Mo(110) (clean) vs. a-SiO2 (4.1 OH nm⁻²), initial uptake of (diisopropylamino)silane with no inhibitor, gas-phase precursor at a pressure of 10 Pa by transition-state theory on optB88-vdW//r2SCAN+rVV10 (no better than guessing on published processes) (remark: r2SCAN+rVV10 missed its lab check on sticking probabilities; first steps on ideal surfaces, not a film's selectivity; one patch of a glass that a learned potential made; the reference surface relaxed to a lower form; the slab has a lower form; this approach missed its lab check on selectivity; uptake on Mo(110) may be too high) → log10 of the Mo(110)/SiO2 uptake rate ratio at 150 °C 0.0, log10 of the Mo(110)/SiO2 uptake rate ratio at 250 °C 0.0, log10 of the Mo(110)/SiO2 uptake rate ratio at 350 °C 0.1